First-principles data

In4Ga3P5Sb2 (R3m) was studied in optPBE-vdW (remark: doubtful: it includes the strain energy of another functional's geometry), where its enthalpy of formation equals 0.02 eV per atom.